Within r2SCAN meta-GGA, the lithium niobium oxide LiNbO$_{3}$ (C2/m) (remark: doubtful: it includes the strain energy of another functional's geometry) is found to have a ΔE relative to R-3c of 34.90 meV/atom.